{"compound": "CdZnSeTe", "space_group": "P3m1", "system": "+1% biaxial strain in the (0001) plane, other dimensions held", "method": "PBEsol", "remark": "without LO-TO splitting", "top zone-centre optical mode [cm-1]": 180}
{"compound": "layered LiNiO2", "space_group": "R-3m", "system": "-0.75% biaxial strain in the (0001) plane", "method": "PET-OMat-S (machine-learned potential)", "E_strain [meV atom⁻¹]": 0.902, "direction-averaged in-plane stress σ_ip (positive for tension) [GPa]": -2.242}
{"compound": "Au2AlSn", "space_group": "No. 187", "method": "PBEsol", "volume [Å3/atom]": 20.3}
{"compound": "rock-salt InTe", "method": "LDA", "remark": "doubtful: it includes the strain energy of another functional's geometry", "energy difference ΔE with respect to the P-6m2 phase [meV atom⁻¹]": -24.62}
{"compound": "Al2Ir", "space_group": "No. 140", "system": "using the Al2Cu cell parameters", "method": "TPSS", "magnetic moment per atom [μB/atom]": 0.09}
{"compound": "HfSSe", "space_group": "No. 156", "system": "(0001) biaxial strain, ε = +0.5%", "method": "rev-vdW-DF2", "E_strain [meV atom⁻¹]": 0.579, "direction-averaged in-plane stress σ_ip (positive for tension) [GPa]": 0.793}
{"compound": "anatase HfO2", "system": "(001) in-plane biaxial strain of +1%, no out-of-plane cell relaxation", "method": "vdW-DF", "effective mass of electrons [m₀]": 0.64}
{"compound": "perovskite KNiF3", "system": "(001) biaxial strain, ε = +1.6%", "observed": "unstrained KNiF3 (cubic perovskite, Pm-3m): band gap = 6.2 eV (approximate value)", "method": "HSE06", "remark": "doubtful", "calculated bandgap [eV]": 0.00}